First-principles data

1. Rb4Tl2PbHg8CdS16 (F222): HSE calculated band gap 1.63 eV
2. MoOF4 (No. 14): GW (G₀W₀@r²SCAN) calculated band gap 7.47 eV
3. Mg5Zn2O7 (No. 12): HSE calculated band gap 4.62 eV
4. La7Al8ThO24 (R32), neutral O vacancy, O-rich: r²SCAN formation energy 6.68 eV
5. ordered Hg0.25Zn0.75 (No. 194): r²SCAN+rVV10 calculated band gap 0.00 eV
6. CsCl-type NiBe: r²SCAN density 6.49 g/cm³, energy above competing phases -81 meV/atom, cohesive energy 4.68 eV/atom, states at Fermi level 0.53 per eV per atom [observed: density 6.25 g/cm³ (B2)]
7. CaNd2Os3Si9 (No. 42), neutral Nd-site vacancy: r²SCAN (remark: 4f moments left out) change of the net moment by a vacancy 0.00 μB
8. ZnFe7O12 (No. 2): r²SCAN+U bulk modulus 203 GPa
9. Cu3In2Sn (P6/mmm): r²SCAN formation energy 0.01 eV/atom
10. Ca4Cu5Ag (C2/m): r²SCAN magnetic moment 0.00 μB/atom
11. TaGa3 (No. 191), (10-11) slab: r²SCAN work function 4.42 eV
12. ordered BeTe0.5S0.5 (No. 33): r²SCAN+rVV10 formation energy -0.78 eV/atom
13. Ta3W5Mo4 (C2/m), (111) surface: GGA-PBEsol surface energy 3.65 J/m2
14. CsAgZrSe2S (No. 63): r²SCAN formation energy -1.29 eV/atom
15. MgAl2ZrN4 (P-3m1), neutral N vacancy: r²SCAN change of the net moment by a vacancy 0.00 μB
16. AgCu2PS4 (No. 31): r²SCAN density 4.43 g/cm³, energy above competing phases -2 meV/atom, cohesive energy 3.57 eV/atom
17. RbMo2O4 (C2/c): r²SCAN volume 14.2 Å³/atom
18. Mn5Co24 (No. 217): r²SCAN calculated band gap 0.00 eV
19. FeReO5 (P4/n), (001) surface: r²SCAN+U ionization potential 8.30 eV
20. Cs4KBiTaO3 (No. 36): r²SCAN+rVV10 volume 38.1 Å³/atom
21. Ti13Ni6Pt12N6 (Pm-3m): r²SCAN magnetic moment 0.04 μB/atom
22. HfZrCN (P4/nmm): r²SCAN volume 12.3 Å³/atom
23. Hf29TiO32N18 (Cm): HSE calculated band gap 1.22 eV
24. pyrochlore Y2Ge2O7 (No. 227), (211) slab: r²SCAN surface energy 1.54 J/m2